DFT results

Compound & Space group & Functional & Result \\
\hline
Cu$_{2}$SiSeS$_{2}$ & Imm2, #44 & DFT (r2SCAN) & shear modulus 36 GPa; elastic modulus 94 GPa \\
PuNi3-type Fe$_{3}$Th & R$\bar{3}$m, #166 & DFT (r2SCAN) & formation enthalpy 0.1 eV atom⁻¹ \\